{"compound": "MgNaAgSnS4", "space_group": "I-4", "method": "DFT-PBEsol", "remark": "without LO-TO splitting", "maximum zone-center phonon frequency (no LO-TO splitting) [cm^-1]": 344}
{"compound": "intermetallic HfTiAg", "space_group": "P4/nmm", "method": "DFT-PBEsol", "frequency of the lowest Γ-point optical mode (negative values denote imaginary frequencies) [cm^-1]": 74.80}
{"compound": "NbPtSi", "space_group": "P63mc", "method": "PET-OMat-S (machine-learned potential)", "frequency of the lowest Γ-point optical mode (negative values denote imaginary frequencies) [cm^-1]": 86.38}
{"compound": "intermetallic Mn2Al3In", "space_group": "Fmmm", "method": "PBEsol+DMFT", "max. long-lived d moment (PM state) [μ_B]": 1.695, "largest instantaneous d-electron local moment [μ_B]": 2.497, "m*/m_band": 3.859}